According to DFT (r2SCAN), monoclinic ordered Al$_{1.5}$Ga$_{0.5}$O$_{3}$ (Pc) (uniaxial strain ε = -1% along [010]) has a static dielectric constant of 13. At the DFT (r2SCAN) level, orthorhombic K$_{3}$F$_{2}$Br (Immm) (uniaxial strain ε = +3% along [100]) shows a static dielectric constant of 5. At the r2SCAN+D3(BJ)-ATM level, cubic Ca$_{4}$Po$_{3}$Te (Pm$\bar{3}$m) shows a static dielectric constant of 12. According to DFT (PBEsol), LaTiTaO6 (P-31c) (-0.5% biaxial strain in the (0001) plane) has a static dielectric constant of 33. As measured, unstrained LaTiTaO6 (phase not stated) has a static permittivity of 24.4 (ceramic, microwave frequency). At the DFT (PBEsol) level, tetragonal HfZr$_{2}$GeO$_{8}$ (I$\bar{4}$2m) shows a static dielectric constant of 24. At the DFT (PBEsol) level, monoclinic Ba$_{2}$SeS$_{2}$ (C2/m) shows a static dielectric constant of 20. According to DFT (PBEsol), hexagonal ordered Li$_{3}$As$_{0.5}$Sb$_{0.5}$ (P$\bar{6}$m2) has a static dielectric constant of 13. At the DFT (PBEsol) level, rhombohedral RbTlS (R3m) shows a static dielectric constant of 10. At the DFT (PBEsol) level, Al2S2Se (Imm2) (remark: doubtful) shows a static dielectric constant of 9. According to DFT (r2SCAN), alpha-TeO$_{2}$ has a static dielectric constant of 21. When TeO2 (P41212) is measured, the static permittivity is 23.4 (single crystal, 298 K). According to DFT (r2SCAN), AsGaS3Se (P1) has a static dielectric constant of 9. At the DFT (r2SCAN) level, rhombohedral Be$_{3}$CdSeTe$_{3}$ (R3m) (with the lattice vectors of Be$_{3}$ZnSeTe$_{3}$) shows a static dielectric constant of 9.